{"formula": "AgRu2", "sg": "P-6m2, hexagonal", "xc": "PET-OMat-S (machine-learned potential)", "ΔEf [eV atom⁻¹]": 0.32}
{"formula": "Cu6TaTe8V", "sg": "P-4m2, tetragonal", "xc": "r2SCAN", "conduction-band effective mass [mₑ]": 1.26}
{"formula": "Sr2Ca2SiGeO8", "sg": "C2", "xc": "HISS", "conduction-band effective mass [mₑ]": 0.44}
{"formula": "Pb2ClF5", "sg": "I4mm", "xc": "optPBE-vdW", "remark": "without LO-TO splitting", "highest-frequency Γ mode without LO–TO splitting [cm-1]": 455}
{"formula": "GeS6Sc2Si", "sg": "R3, rhombohedral", "xc": "DD-RSH-CAM", "computed lowest direct bandgap [eV]": 2.523}
{"formula": "CGa2Gd6O", "sg": "Fm-3m, cubic", "xc": "MACE-MPA-0 (machine-learned potential)", "bulk modulus K [GPa]": 83}
{"formula": "SnSi7", "sg": "Amm2", "case": "+0.75% uniaxial strain along [001]", "xc": "r2SCAN", "energy relative to the unstrained structure [meV/atom]": 0.445, "uniaxial stress σ (positive in tension) [GPa]": 0.884}
{"formula": "AlCaMg", "sg": "Imma, orthorhombic", "xc": "r2SCAN", "computed energy band gap [eV]": 0.00}